DFT results

With r²SCAN+rVV10, we obtain for Pa2Sb3Te (space group P4mm) a density of 9.45 g/cm³, an energy above competing phases of -3 meV/atom, a cohesive energy of 4.85 eV/atom and a states at Fermi level of 0.46 per eV per atom. With r²SCAN+rVV10, we obtain for Ag2PdI6 (space group C2/m) a density of 5.97 g/cm³, an energy above competing phases of 64 meV/atom and a cohesive energy of 2.29 eV/atom. Experimentally, BaPb3 (Mg3In type, R-3m) has a density of 9.62 g/cm³ (single crystal, X-ray density, single-crystal X-ray diffraction). Calculations on BaPb3 (space group Pm-3m) with r²SCAN yield a density of 9.45 g/cm³, an energy above competing phases of 29 meV/atom, a cohesive energy of 3.09 eV/atom and a states at Fermi level of 0.22 per eV per atom. With r²SCAN, we obtain for YFeIr (space group Imma) a density of 10.77 g/cm³, an energy above competing phases of 3 meV/atom, a cohesive energy of 5.89 eV/atom and a states at Fermi level of 0.56 per eV per atom. Calculations on NaCaVO4 (space group Cmcm) with PBEsol yield a density of 3.07 g/cm³. Calculations on Na3LuF6 (space group P21/c) with r²SCAN yield a density of 4.90 g/cm³ and a cohesive energy of 4.80 eV/atom. With r²SCAN, we obtain for K2TiH6 (space group P-62m) a density of 2.14 g/cm³, an energy above competing phases of -3 meV/atom and a cohesive energy of 2.58 eV/atom. With PBE, we obtain for Na2Ag2MgTe3 (space group P63mc) a density of 4.88 g/cm³, an energy above competing phases of 11 meV/atom and a cohesive energy of 2.62 eV/atom.